Simulation summary

[r2SCAN+rVV10] AlSb, carbon dopant on an aluminum site: distance between C and its nearest neighbor Sb in the +1 charge state = 2.33 Å, displacement of C from the lattice site in charge state +1 = 0.01 Å, distance between C and its nearest neighbor Sb in the 0 charge state = 2.34 Å, displacement of C from the lattice site in charge state 0 = 0.02 Å, distance between C and its nearest neighbor Sb in the -1 charge state = 2.35 Å, displacement of C from the lattice site in charge state -1 = 0.06 Å